Computed values

PBEsol run on Al2Ga2N3Sb (Pm, monoclinic), neutral point defect Vac(Ga) (next to 1 N), pure-element reservoirs, 32-atom supercell finished: defect formation energy = 1.0 eV
optB86b-vdW run on ZrHfO4 (P-4m2, tetragonal), neutral point defect Vac(Hf), (001) biaxial strain ε = +2.4%, 48-atom cell, relative to the pure elements (remark: doubtful: it includes the strain energy of another functional's geometry) finished: defect formation energy = 16.4 eV
PBEsol run on GaInTe2 (R-3m, rhombohedral), neutral point defect Ga(i), pure-element reservoirs, 28-atom supercell finished: defect formation energy = 1.2 eV
LDA run on δ-MoN (P6_3mc, hexagonal), neutral point defect H(i), 32-atom simulation cell, N-rich chemical potentials (remark: doubtful: it includes the strain energy of another functional's geometry) finished: defect formation energy = 1.7 eV
PBEsol run on InSc2YN4 (I-4m2, tetragonal), neutral point defect Vac(Y), pure-element reservoirs, 32-atom supercell finished: defect formation energy = 9.0 eV
MACE-MPA-0+D3(BJ) (machine-learned potential) run on Ge3N4 (I-43d, cubic), neutral point defect Vac(Ge), 28-atom simulation cell, N-rich chemical potentials finished: defect formation energy = 7.8 eV
PBE run on GeSi2N4 (Cc, monoclinic), neutral point defect Vac(N) (site 2 of 4), pure-element reservoirs, 28-atom supercell (remark: doubtful: it includes the strain energy of another functional's geometry) finished: defect formation energy = 3.0 eV
SevenNet-l3i5 (machine-learned potential) run on WSeTe, neutral W vacancy in a sheet, 36-atom cell, from the pure elements finished: defect formation energy = 1.5 eV
rSCAN run on NiRu (R-3m, rhombohedral), neutral point defect Vac(Ru), 32-atom simulation cell, Ru-rich chemical potentials (remark: doubtful: it includes the strain energy of another functional's geometry) finished: defect formation energy = 1.6 eV
PBE run on TaSiAs (P4/nmm, tetragonal), neutral point defect As(Si), pure-element reservoirs, 24-atom supercell (remark: doubtful: it includes the strain energy of another functional's geometry) finished: defect formation energy = 1.0 eV
MACE-MPA-0 (machine-learned potential) run on In3AlO6 (R3), neutral In vacancy (site 1 of 3), 40-atom cell, from the pure elements finished: defect formation energy = 6.9 eV
PBEsol run on zinc-blende GaP, neutral point defect Vac(P), 32-atom simulation cell, P-rich chemical potentials finished: defect formation energy = 3.6 eV